{"formula": "C₁₃H₁₈BrNO", "sg": "No. 4", "xc": "r²SCAN+rVV10", "electron mass (at 3° from a) [m_e]": 4.4, "electron mass (along b) [m_e]": 7.3, "electron mass (at 3° from the normal to the ab plane) [m_e]": 30}
{"formula": "Na₂ZnB₆O₁₁", "sg": "No. 15", "xc": "r2SCAN", "electron mass (at 16° from a) [m_e]": 0.61, "electron mass (across that direction) [m_e]": 0.64}
{"formula": "CaPdAs", "sg": "No. 62", "xc": "r2SCAN", "electron mass (along c) [m_e]": 0.23, "electron mass (along a) [m_e]": 0.74, "electron mass (along b) [m_e]": 6.3}
{"formula": "PbZrBr₆", "sg": "No. 12", "xc": "r²SCAN+rVV10", "electron mass (at 4° from [101]) [m_e]": 0.86, "electron mass (at 5° from [10−1]) [m_e]": 4.9, "electron mass (along b) [m_e]": 8.1}
{"formula": "BiCuW₂O₈", "sg": "No. 2", "xc": "r2SCAN", "electron mass (at 16° from [1−10]) [m_e]": 1.1, "electron mass (at 14° from [11−1]) [m_e]": 1.3, "electron mass (at 14° from [111]) [m_e]": 3.4}
{"formula": "Zr₂FePtSb₂", "sg": "No. 122", "xc": "r2SCAN", "electron mass (in the ab plane) [m_e]": 2.1, "electron mass (along c) [m_e]": 2.1}
{"formula": "Ca₂SeI₂", "sg": "No. 166", "xc": "r²SCAN+rVV10", "electron mass (in the ab plane) [m_e]": 0.53, "electron mass (along c) [m_e]": 19}
{"formula": "Nd₂W₂O₉", "sg": "No. 14", "xc": "r2SCAN", "electron mass (along c) [m_e]": 1.6, "electron mass (normal to the bc plane) [m_e]": 14, "electron mass (along b) [m_e]": 20}
{"formula": "LiTlPbCl₄", "sg": "No. 11", "xc": "r²SCAN+rVV10", "electron mass (at 4° from the normal to the bc plane) [m_e]": 0.97, "electron mass (across that direction) [m_e]": 0.55}
{"formula": "Gd(NO₃)(OH)₂", "sg": "No. 4", "xc": "r²SCAN+rVV10", "electron mass (along b) [m_e]": 4.3}
{"formula": "zircon-type LuVO4", "sg": "I41/amd", "xc": "r2SCAN", "electron mass (in the ab plane) [m_e]": 1.4, "electron mass (along c) [m_e]": 1.0}
{"formula": "Ca3AlAs3", "sg": "Pnma", "xc": "r2SCAN", "electron mass (along b) [m_e]": 0.16, "electron mass (along a) [m_e]": 0.71, "electron mass (along c) [m_e]": 1.4}
{"formula": "Co₂CrS₄", "sg": "No. 74", "xc": "r2SCAN", "electron mass (along a) [m_e]": 1.2, "electron mass (along c) [m_e]": 1.2, "electron mass (along b) [m_e]": 1.3}
{"formula": "LiBaClF₂", "sg": "No. 63", "xc": "r2SCAN", "electron mass (along a) [m_e]": 0.49, "electron mass (along c) [m_e]": 0.67, "electron mass (along b) [m_e]": 0.68}
{"formula": "ZnV₂O(PO₄)₂", "sg": "No. 62", "xc": "r²SCAN+U", "electron mass (along b) [m_e]": 2.0}
{"formula": "Ca₄Ti₄O₁₁", "sg": "No. 6", "xc": "r²SCAN+U", "electron mass (at 6° from [10−1]) [m_e]": 0.99, "electron mass (along b) [m_e]": 1.9, "electron mass (at 7° from [101]) [m_e]": 2.5}
{"formula": "KLiTlF₅", "sg": "No. 15", "xc": "r2SCAN", "electron mass (at 2° from c) [m_e]": 0.79, "electron mass (at 2° from the normal to the bc plane) [m_e]": 1.0, "electron mass (along b) [m_e]": 1.1}
{"formula": "C₈H₁₂O₈Si", "sg": "No. 114", "xc": "r²SCAN+rVV10", "electron mass (in the ab plane) [m_e]": 3.3, "electron mass (along c) [m_e]": 1.9}
{"formula": "KLuMo₂O₈", "sg": "No. 60", "xc": "r2SCAN", "electron mass (along c) [m_e]": 3.7, "electron mass (along a) [m_e]": 3.8, "electron mass (along b) [m_e]": 22}
{"formula": "TlFe2AuCl8", "sg": "P-1", "xc": "r²SCAN+U+rVV10", "electron mass (at 2° from [1−10]) [m_e]": 7.1, "electron mass (at 6° from [101]) [m_e]": 38}
{"formula": "MnNbVO6", "sg": "Cm", "xc": "r²SCAN+U", "electron mass (along b) [m_e]": 1.5, "electron mass (along a) [m_e]": 12}
{"formula": "RaPb₂(CO₃)₂F₂", "sg": "No. 166", "xc": "r²SCAN+rVV10", "electron mass (in the ab plane) [m_e]": 1.1, "electron mass (along c) [m_e]": 2.2}
{"formula": "Na₇Y₂(P₃O₁₀)(P₂O₇)₂", "sg": "No. 13", "xc": "r2SCAN", "electron mass (at 8° from c) [m_e]": 0.55, "electron mass (along b) [m_e]": 0.56, "electron mass (at 8° from the normal to the bc plane) [m_e]": 0.64}
{"formula": "CsTi3O(PO4)(P2O7)2", "sg": "Cm", "xc": "r2SCAN", "electron mass (normal to the bc plane) [m_e]": 7.8, "electron mass (along c) [m_e]": 16}
{"formula": "Ti₂Pt₂InBi", "sg": "No. 122", "xc": "r2SCAN", "electron mass (in the ab plane) [m_e]": 1.1, "electron mass (along c) [m_e]": 2.0}
{"formula": "Ca₃Sb₂", "sg": "No. 62", "xc": "r²SCAN+rVV10", "electron mass (along b) [m_e]": 0.75, "electron mass (along a) [m_e]": 1.0}
{"formula": "SrSeO₄", "sg": "No. 88", "xc": "r2SCAN", "electron mass (in the ab plane) [m_e]": 0.54, "electron mass (along c) [m_e]": 0.55}
{"formula": "Rb₂CmTe₃O₁₂", "sg": "No. 12", "xc": "r2SCAN", "electron mass (at 4° from the normal to the bc plane) [m_e]": 9.0, "electron mass (along b) [m_e]": 14, "electron mass (at 4° from c) [m_e]": 16}
{"formula": "YAg₂Cl₅", "sg": "No. 15", "xc": "r²SCAN+rVV10", "electron mass (along b) [m_e]": 0.40, "electron mass (at 7° from [101]) [m_e]": 0.41, "electron mass (at 9° from [10−1]) [m_e]": 0.56}
{"formula": "RbBC₄N₄", "sg": "No. 88", "xc": "r2SCAN", "electron mass (in the ab plane) [m_e]": 12}
{"formula": "Li2PbThBr8", "sg": "P-1", "xc": "r²SCAN+rVV10", "electron mass (along c) [m_e]": 0.86, "electron mass (at 14° from the normal to the ac plane) [m_e]": 13}
{"formula": "PbMgFe2O6", "sg": "R3", "xc": "r²SCAN+U", "electron mass (in the ab plane) [m_e]": 0.36, "electron mass (along c) [m_e]": 0.67}